DFT results

monoclinic NbAsP(100) surface (C2/m) (t_film = 8.0 Å) was studied in GGA-PBEsol (remark: doubtful: it includes the strain energy of another functional's geometry), where its surface energy equals 1.63 J/m2. Within r2SCAN+D4, α-BeO(11-20) surface (t_film = 10.8 Å) (remark: doubtful: it includes the strain energy of another functional's geometry) is found to have a surface energy of 1.73 J/m2. hexagonal CuCo(11-20) surface (P-6m2) (t_film = 5.0 Å) was studied in EAM (force field), where its surface energy equals 1.97 J/m2. orthorhombic PtTiSiGe(100) surface (Pmn21) (t_film = 3.7 Å) was studied in r²SCAN (remark: doubtful: it includes the strain energy of another functional's geometry), where its surface energy equals 1.36 J/m2. The (001) surface of NiSi (Pmmn) (4.7 Å film) was studied in GGA-PBE (remark: doubtful: it includes the strain energy of another functional's geometry), where its surface energy equals 1.65 J/m2. Within GGA-PBEsol, α-Bi2O3(010) surface (P21/c) (t_film = 8.1 Å) is found to have a surface energy of 0.34 J/m2. Within SevenNet-0 (machine-learned potential), the (11-20) surface of HfZrCN (R3m) (6.5 Å film) is found to have a surface energy of 2.52 J/m2. Within BLYP, trigonal In2AsP(11-20) surface (P3m1) (t_film = 4.2 Å) (remark: doubtful: it includes the strain energy of another functional's geometry) is found to have a surface energy of 0.26 J/m2.